Computed values

Tetraisopropoxohafnium adsorbed on a full inhibitor layer of aniline (bound by aniline + OH* → C6H6N* + H2O; 4.2 per nm²) on amorphous HfO2 surface bearing 6.7 OH groups per nm² (lateral cell area: 1.19 nm²) was studied in transition-state theory on r2SCAN+rVV10 (remark: not checked against measurements; crowded by its periodic images; one patch of a glass that a learned potential made; with estimated vibrations), where its Arrhenius E_des for intact molecular desorption at 250 °C equals 0.94 eV, its log10 of the prefactor of molecular desorption in s⁻¹ at 250 °C equals 19.9, its log10 of the first-order rate constant for molecular desorption in s⁻¹ at 150 °C equals 8.6, its log10 of the first-order rate constant for molecular desorption in s⁻¹ at 250 °C equals 10.8 and its log10 of the first-order rate constant for molecular desorption in s⁻¹ at 350 °C equals 12.3.
Within transition-state theory on rev-vdW-DF2//r2SCAN+rVV10, RuO4 adsorbed on a full inhibitor layer of octylphosphonic acid (bound by OctPO3H2 → PC8H18O3* + ½ H2; 5.0 per nm²) on bare (100) face of TiN (lateral cell area: 1.78 nm²) (remark: not checked against measurements; its electronic state is in doubt; with estimated vibrations) is found to have an Arrhenius E_des for intact molecular desorption at 250 °C of 3.80 eV, a log10 of the first-order rate constant for molecular desorption in s⁻¹ at 150 °C of -27.5, a log10 of the first-order rate constant for molecular desorption in s⁻¹ at 250 °C of -18.8 and a log10 of the first-order rate constant for molecular desorption in s⁻¹ at 350 °C of -12.9.
Within rev-vdW-DF2//r2SCAN+rVV10, the reaction HfCp(NMe2)3 → C11H22HfN3* + H* (by C-H scission; HfCp(NMe2)3 = (cyclopentadienyl)tris(dimethylamido)hafnium) at a full inhibitor layer of butyltrihydroxysilane (bound by Si(nBu)(OH)3 → SiC4H11O3* + ½ H2; 5.1 per nm²), less one molecule per cell, on bare Ru(0001) (1.57 nm² cell) (remark: not checked against measurements; a product has no bond to the surface, and might desorb; the reference layer relaxed to a lower form) is found to have a reaction energy from the separated reactants to the adsorbed products of 0.76 eV.
Bis(1-dimethylamino-2-propoxo)copper adsorbed on a full inhibitor layer of (dimethylamino)trimethylsilane (bound by SiMe3(NMe2) + H* → SiC3H9* + C2H7N; 2.8 per nm²) on amorphous SiO2 with 4.1 OH per nm² (1.45 nm² cell, gas at 10 Pa) was studied in transition-state theory on rev-vdW-DF2//r2SCAN+rVV10 (remark: not checked against measurements; crowded by its periodic images; one patch of a glass that a learned potential made; the slab has a lower form; with estimated vibrations), where its log10 of the equilibrium fractional coverage of the molecular (non-dissociated) precursor state at 250 °C, ignoring its reactions equals -10.1.
Within transition-state theory on optB88-vdW//r2SCAN+rVV10, the reaction Hf(NMe2)4 → Hf(NMe2)3* + NMe2* (Hf(NMe2)4 = tetrakis(dimethylamido)hafnium) at a full inhibitor layer of benzoic acid (bound by PhCOOH → C7H5O2* + ½ H2; 2.0 per nm²) on bare W(110) (1.48 nm² cell, gas at 10 Pa) (remark: not checked against measurements; the inhibitors move aside, over an unknown barrier; with estimated vibrations) is found to have a log10(r_net / s⁻¹) per site at 150 °C, competing reactions neglected of -21.7, a log10(r_net / s⁻¹) per site at 250 °C, competing reactions neglected of -18.9 and a log10(r_net / s⁻¹) per site at 350 °C, competing reactions neglected of -17.0.
Within r2SCAN+rVV10, the reaction [C4H9S]* + MoCl5 → Cl* + [C4H9S]MoCl4 at a full inhibitor layer of butanethiol (bound by BuSH → C4H9S* + ½ H2; 5.9 per nm²) on Cu (100), bare (lateral cell area: 1.01 nm²) (remark: not checked against measurements; other bonds change too) is found to have a ΔE, separated reactants → separated products of 0.15 eV.